Calculated properties

RPBE + transition-state theory with r2SCAN vibrations gives PdSi (palladium monosilicide) (Pnma, #62) (0.2 atomic percent excess silicon) (remark: the same calculation in r2SCAN missed its lab check on diffusion in compounds; a lower path may exist) a Arrhenius activation energy at 300 °C of the net-transport (not tracer) diffusivity of Pd (along b) of 1.21 eV, a log10 of the net-transport (not tracer) diffusivity of Pd in cm²/s at 100 °C (along b) of -21.9, a log10 of the net-transport (not tracer) diffusivity of Pd in cm²/s at 300 °C (along b) of -16.5 and a log10 of the net-transport (not tracer) diffusivity of Pd in cm²/s at 400 °C (along b) of -14.9.